Computed values

When PdPt2S6 in P-31m is calculated with HSE06+D3, the magnetic moment is 0.0 μB per atom.